{"compound": "Rh-Pd-Pt compound RhPd4Pt4", "space_group": "I4/mmm", "method": "r2SCAN + SOC", "magnetic anisotropy constant [MJ/m³]": -3.07, "magnetic anisotropy energy [meV per magnetic atom]": -2.6}
{"compound": "4H-ZnSe", "method": "r²SCAN", "rms displacement at 298 K (Zn, c) [Å]": 0.113, "rms displacement at 298 K (Zn, perpendicular to c) [Å]": 0.113, "rms displacement at 298 K (Se, c) [Å]": 0.097, "rms displacement at 298 K (Se, perpendicular to c) [Å]": 0.099}
{"compound": "IrP3 (100)/AlInAs2 (001) [zincblende (100)] interface", "method": "r2SCAN+rVV10 with HSE06 band edges", "remark": "this method missed its lab check", "valence offset (film less substrate) [eV]": 1.18, "conduction offset (film less substrate) [eV]": 0.48}
{"compound": "Na-Sr-Zn-Bi compound Na2SrZnBi2", "space_group": "Pmc2_1", "method": "r2SCAN+rVV10", "states at Fermi level with spin-orbit coupling [per eV per atom]": 0.008}
{"compound": "calcium iridium oxide Ca2IrO4", "space_group": "I4_1/acd", "system": "193Ir nuclear gamma resonance (NGR) spectrum", "method": "r²SCAN", "quadrupole splitting (Ir) [mm/s]": 2.52, "field gradient Vzz (Ir) [×10²¹ V/m²]": 16.3, "field gradient's asymmetry (Ir)": 0.00}
{"compound": "Ba-Au-In-Sn compound BaAuIn2Sn", "space_group": "Imm2", "system": "197Au nuclear gamma resonance (NGR) spectrum", "method": "r²SCAN", "quadrupole splitting (Au) [mm/s]": 0.51, "field gradient Vzz (Au) [×10²¹ V/m²]": 4.23, "field gradient's asymmetry (Au)": 0.95}
{"compound": "FeNi3Zn2", "space_group": "P4/mmm", "method": "r2SCAN + SOC", "orbital moments (spins along c, Fe) [μB]": 0.060, "orbital moments (spins along a, Fe) [μB]": 0.049}
{"compound": "Ni-Cu compound Ni3Cu", "space_group": "R-3m", "method": "r2SCAN + SOC", "magnetic anisotropy constant [MJ/m³]": 0.57, "magnetic anisotropy field [T]": 3.6}
{"compound": "FrBrCl2", "space_group": "R-3m", "method": "r2SCAN+rVV10 shifted to the HSE06 gap", "Abbe number": 19}
{"compound": "Ca-Ag-Au compound Ca2AgAu2", "space_group": "Immm", "system": "197Au nuclear gamma resonance (NGR) spectrum", "method": "r²SCAN", "quadrupole splitting (Au) [mm/s]": 3.03, "field gradient Vzz (Au) [×10²¹ V/m²]": 27.6, "field gradient's asymmetry (Au)": 0.46}
{"compound": "HfCuAu", "space_group": "I4mm", "method": "r²SCAN", "field gradient Vzz (Au) [×10²¹ V/m²]": -4.95, "field gradient's asymmetry (Au)": 0.00, "quadrupole coupling size (Au) [MHz]": 65.5, "highest NQR line (Au) [MHz]": 32.7}
{"compound": "cesium copper gold hydride Cs2CuAuH6", "space_group": "I4/mmm", "method": "r²SCAN", "field gradient Vzz (Au) [×10²¹ V/m²]": 91.2, "field gradient's asymmetry (Au)": 0.00, "quadrupole coupling size (Au) [MHz]": 1206, "highest NQR line (Au) [MHz]": 603}
{"compound": "K2SrP2O6", "space_group": "C2/m", "system": "evaluated at temperature T = 300 K", "method": "r²SCAN", "four phonon percent of heat carrying phonons scattering": 23, "tunnelling percent of conductivity": 14}
{"compound": "PbSe (111)/hexagonal Si3N4 (10-10) interface", "method": "r2SCAN+rVV10 with HSE06 band edges", "remark": "this method missed its lab check", "conduction offset (film less substrate) [eV]": -4.37}
{"compound": "Au-Hf-In compound Au2HfIn", "space_group": "P4/mmm", "method": "r²SCAN", "field gradient Vzz (Au) [×10²¹ V/m²]": -2.33, "field gradient's asymmetry (Au)": 0.00, "quadrupole coupling size (Au) [MHz]": 30.9, "highest NQR line (Au) [MHz]": 15.4, "field gradient Vzz (Hf) [×10²¹ V/m²]": 9.78}
{"compound": "Zr2FeRh", "space_group": "P4/mmm", "method": "r2SCAN + SOC", "magnetic anisotropy constant [MJ/m³]": -0.086, "magnetic anisotropy energy [meV per magnetic atom]": -0.037}
{"compound": "amorphous InSbTe (atomic ratio In:Sb:Te = 11:12:77)", "method": "r²SCAN", "static dielectric constant": 29.880}
{"compound": "potassium gold telluride KAuTe2", "space_group": "P4/mbm", "method": "r2SCAN+rVV10", "quadrupole coupling size (Au) [MHz]": 351, "highest NQR line (Au) [MHz]": 178}
{"compound": "Ag2ZnSiSe4", "space_group": "I-4", "system": "Mn on Zn's site, in the growth that favours it most", "method": "r2SCAN with HSE06 band edges", "formation energy with Fermi level at valence band top (charge +2) [eV]": 0.47, "formation energy with Fermi level at valence band top (charge +1) [eV]": 0.09, "formation energy with Fermi level at valence band top (charge 0) [eV]": 0.01}
{"compound": "tetragonal perovskite BaTiO3", "system": "tungsten at the titanium position, at the defect's most favorable μ limit", "method": "r2SCAN with HSE06 band edges", "remark": "further charges may be stable; By its imaginary polar vibration the perfect crystal would distort at 0 K, and these numbers are for the undistorted form", "formation energy with Fermi level at valence band top (charge +2) [eV]": -5.79, "formation energy with Fermi level at valence band top (charge +1) [eV]": -2.67}
{"compound": "lanthanum nickel gold silicide La2Ni4AuSi3", "space_group": "P-4m2", "method": "r²SCAN", "field gradient Vzz (Au) [×10²¹ V/m²]": 17.8, "field gradient's asymmetry (Au)": 0.00}
{"compound": "cadmium telluride CdTe", "system": "lanthanum diffusing interstitially, q = +3", "method": "HSE06", "migration barrier (in all three dimensions) [eV]": 0.65}
{"compound": "Ba-Au-In compound BaAu2In5", "space_group": "C2/m", "method": "r²SCAN", "field gradient Vzz (Au) [×10²¹ V/m²]": 5.77, "field gradient's asymmetry (Au)": 0.80}
{"compound": "foordite SnNb2O6", "system": "oxygen-site vacancy, 8f (0.07, 0.08, 0.59), growth conditions giving the lowest defect formation energy", "method": "r2SCAN with HSE06 band edges", "remark": "further charges may be stable", "formation energy with Fermi level at valence band top (charge +2) [eV]": -1.48, "formation energy with Fermi level at valence band top (charge +1) [eV]": 0.42}